Calculations on tetragonal K<sub>2</sub>TaTlPo<sub>4</sub> [I-42m, #121] with r2SCAN+rVV10 yield a net magnetization of 0.00 μ_B/atom.